Calculated properties

At the PBEsol level, the Sc2IrO6(001) surface in P42/mnm (film thickness 18.7 Å) shows a γ_surf of 1.46 J/m^2.

At the r2SCAN level, a neutral H interstitial in Au3InSnBi in R3 (24-atom cell) shows a density of electronic states g(E) within roughly 0.4 eV on either side of the Fermi level of 0.380 states/eV per atom.

At the r²SCAN+rVV10 level, ordered Sn0.5Ge0.5Se0.5Te0.5 in Pm (remark: doubtful) shows an electron effective mass of 0.22 mₑ.

According to r2SCAN, the TiSn2(010) surface in Fddd (film thickness 4.8 Å) has an average nearest-neighbor distance of 2.765 Å, a slab thickness between the outermost nuclei of 3.150 Å and a closest atom–atom distance of 2.553 Å.

According to HSE06, rhenium replacing strontium in Sr2SnO4 in P42/ncm (substituted fraction x = 1/8) (remark: doubtful: the result may have an error that comes from the set-up or the analysis) has an average distance from the dopant site to its 7 nearest neighbors of 2.528 Å.

At the HSEsol level, the Al2O3(100) surface in Cmc21 (film thickness 19.4 Å) shows a conduction band minimum below the vacuum level of 6.46 eV. Experiment gives Al2O3 (amorphous) an electron affinity of 3 eV.

According to r2SCAN, Ti5C2N3 in Immm has an E_f of -1.62 eV/atom.

At the r2SCAN level, the MgCoO3(0001) surface in R-3 (film thickness 9.0 Å) shows a net spin moment of 0.20 Bohr magnetons per atom.

At the PBEsol level, Pt5NiCu4 in P4/mmm shows a lowest ω_opt(Γ) (< 0 if imaginary) of 43.29 1/cm.

At the r2SCAN level, nickel replacing arsenic in orthorhombic Cu3AsS4 (substituted fraction x = 1/4) shows a lattice parameter a of 7.345 Å, a lattice constant b of 6.355 Å, a c-axis lattice parameter of 6.107 Å, an average distance from the dopant site to its 4 nearest neighbors of 2.164 Å and a relative change in mean atomic volume of -1.534 %.

At the PET-MAD-S 1.6 (machine-learned potential) level, ordered Cd0.25Hg0.75Se0.75S0.25 in R3m shows a speed of sound (shear waves, polycrystal) of 1.364 km/s and an elastic Debye temperature θ_D of 149.8 K.

At the HSE06 level, Cl substituting for O (next to 2 Mn and 1 Pd) in a sheet of MnPdO4 (1 in 24) (remark: not the ground state; doubtful) shows an ionisation energy of 7.29 eV.